DFT results

Sr2MnNi3As4 (space group #115) by DFT-r2SCAN -> bulk modulus B_0 88 GPa
Ca2MgRh2In3 (space group #8) by DFT-r2SCAN -> reflectance at a wavelength of 450 nm 48 %, reflectance at a wavelength of 550 nm 53 %, reflectance at a wavelength of 633 nm 59 %, reflectance at a wavelength of 650 nm 59 %
BaLaCu2O5 (space group #123) by DFT-HSE06 -> calculated energy gap 1.1 eV
Cs2U3TaO12 (space group #12) by r²SCAN+U -> K/μ 1.69, v_l 4.73 km/s, transverse wave speed c_T 2.72 km/s, mean acoustic wave velocity 3.02 km/s, Debye temp. 340 K, amorphous limit of the lattice thermal conductivity 0.81 W/(m·K)
Cs2AsBr5 (space group I4mm) by r²SCAN+rVV10 -> E(VB) − E(VB−1) 0.63 eV
La2YPt9 (space group R-3m) by DFT-r2SCAN -> resistivity–mean free path product along the worst axis 24.8 ×10⁻¹⁶ Ω m²
Cs2CuScCl6 (space group #225) by DFT-HSE06 -> calculated energy gap 3.7 eV
C11H21N2O5P (space group P21) by r²SCAN+rVV10 -> avg. Bader charge (C) 0.30 e, avg. Bader charge (H) 0.07 e, avg. Bader charge (P) 3.63 e, avg. Bader charge (O) -1.34 e, avg. Bader charge (N) -0.85 e
LuCoO3 perovskite (space group Pnma) by r²SCAN+U -> a-axis electron effective mass 1.0 mₑ, effective electron mass in the c direction 1.0 mₑ, m_e* along b 17 mₑ
Zr3Ni2AuZn3 (space group #189) by DFT-r2SCAN -> Zn 3d PDOS per atom integrated over occupied states 9.9, Zn 3d-band center vs. E_F (occupied states) -7.36 eV
Rh2Al8Ge (space group #12) by DFT-r2SCAN -> DOS at the Fermi level 0.25 per eV per atom
Y3CuIn5 (space group #189) by DFT-r2SCAN -> elastic tensor component C11 104 GPa, elastic tensor component C12 60.2 GPa, elastic tensor component C13 46.2 GPa, elastic tensor component C33 112 GPa, elastic tensor component C44 55.0 GPa
CdSn2O2BrCl (space group Cm) by r²SCAN+rVV10 -> main component V_zz of the EFG tensor at Cl -3.36 ×10²¹ V/m², Cl quadrupolar asymmetry parameter η_Q 0.43, unsigned quadrupole coupling constant (QCC) of Cl 6.64 MHz, highest ν_NQR(Cl) 3.42 MHz
Sr2AgGa3Ge4 (space group P-4m2) by DFT-r2SCAN -> DOS at the Fermi level 0.29 per eV per atom
Ag5IO6 (space group R-3c) by DFT-r2SCAN -> m* of holes parallel to the (001) plane 3.2 mₑ, hole effective mass along the c axis 2.3 mₑ
C2H8AsNO6 (space group #14) by r²SCAN+rVV10 shifted to the HSE06 gap -> long-wavelength refractive index 1.60, optical dielectric constant 2.55, n at 589 nm 1.61, Δn(λ → ∞) 0.048, Δn(589 nm) 0.051, Abbe coefficient 64
Li6CoBr8 (space group #225) by r²SCAN+U -> V/N 22 Å3/atom
C8H8CuN4NaO2Se4 (space group #14) by r²SCAN+rVV10 -> avg. Bader charge (Se) -0.04 e
RbYGeS4 (space group #11) by r²SCAN+rVV10 -> electron effective mass m* 0.88 mₑ
Mn5TiO12 (space group #12) by r²SCAN+U+rVV10 -> electron effective mass m* 1.50 mₑ
Cs2Ag2CaBr6 (space group #12) by DFT-HSE06 -> calculated E_g (direct) 3.90 eV, calculated electronic band gap E_g with SOC included 3.76 eV
KLi2MnBr6 (space group P-1) by r²SCAN+U+rVV10 -> spacing between the uppermost valence band and the next one of like spin 0.22 eV
Ca3SF3 (space group R-3) by r²SCAN with spin–orbit coupling -> valence-band spin splitting 0.00 meV, spin-splitting coefficient α_VB 0.00 eV Å, energy separation of the spin-split conduction bands 0.00 meV, linear spin-splitting coefficient of the conduction band 0.00 eV Å
Sc5Co2PdIn2 (space group #127) by DFT-r2SCAN -> avg. Bader charge (Sc) 1.41 e, avg. Bader charge (Co) -1.69 e, avg. Bader charge (Pd) -1.91 e, avg. Bader charge (In) -0.88 e
YMnCuGe2 (space group #119) by DFT-r2SCAN -> V/N 17 Å3/atom
Y4GeAs2S (space group #10) by DFT-r2SCAN -> average interband contribution to Im(ε) in the 800–2500 nm range 14
K2CuPdF6 (space group #139) by r²SCAN shifted to the HSE06 gap -> long-wavelength refractive index 1.77, optical dielectric constant 3.14, n at 589 nm 1.86, Δn(λ → ∞) 0.057, Δn(589 nm) 0.075, Abbe coefficient 11
YbNiC2 (space group #38) by DFT-r2SCAN -> electronic density of states N(E_F) with SO coupling 1.49 per eV per atom
Hf13S24 (space group P-1) by DFT-r2SCAN -> elastic tensor component C24 21.1 GPa, elastic tensor component C25 -3.7 GPa, elastic tensor component C26 -21.1 GPa, elastic tensor component C34 17.8 GPa, elastic tensor component C35 25.4 GPa, elastic tensor component C36 3.2 GPa
MnSiB (space group P21/m) by DFT-r2SCAN -> interband contribution to ε_2 at 0.5 eV 13, interband contribution to ε_2 at 0.75 eV 18, interband contribution to ε_2 at 1 eV 17, interband contribution to ε_2 at 1.25 eV 11, interband contribution to ε_2 at 1.5 eV 15, interband contribution to ε_2 at 2 eV 18
LaIr3Ge2 (space group #191) by DFT-r2SCAN -> main component V_zz of the EFG tensor at La 7.78 ×10²¹ V/m², La quadrupolar asymmetry parameter η_Q 0.00, unsigned quadrupole coupling constant (QCC) of La 38.7 MHz, highest ν_NQR(La) 8.30 MHz, main component V_zz of the EFG tensor at Ge -7.18 ×10²¹ V/m², Ge quadrupolar asymmetry parameter η_Q 0.00
bcc Sn (space group Im-3m) by DFT-HSE06 -> calculated energy gap 0.0 eV; vs lab value: Sn (α (gray tin)): band gap = 0.0 eV